First-principles data

Task: estimate the DD-RSH-CAM result for Re at the Ga position in gallium(III) antimonide (GaSb).
Answer: Re–Sb nearest-neighbour bond length for charge 0 2.56 Å, off-center displacement of Re (charge state 0) 0.05 Å, Re–Sb nearest-neighbour bond length for charge -1 2.54 Å and off-center displacement of Re (charge state -1) 0.12 Å